First-principles data

## SiC (space group F-43m), P on C's site at the C core of the 90° Shockley partial, Burgers vector 1/6⟨112⟩, line along ⟨110⟩, glide plane (111), core structure: glide set, with the double-period reconstruction, one defect per 12.3 Å of line
r²SCAN results
remark: this method missed its lab check in Si
defect–dislocation interaction energy, attraction counted as positive, Fermi energy 0.52 eV above the valence band edge: 1.78 eV
defect–dislocation interaction energy, attraction counted as positive, Fermi energy 1.72 eV above the valence band edge: 1.78 eV

## cubic InP (indium phosphide) (space group #216), Ge_In at the P core of the 90° Shockley partial dislocation, Burgers vector 1/6⟨112⟩, line along ⟨110⟩, glide plane (111), core structure: glide set, with the double-period reconstruction, one defect per 16.7 Å of line
HSE06 on r2SCAN geometries results
remark: the same calculation in r2SCAN missed its lab check in Si; includes the potential of a charged line, which depends on the cell
defect–dislocation interaction energy at defect charge q = +1, with attraction counted as positive: 0.18 eV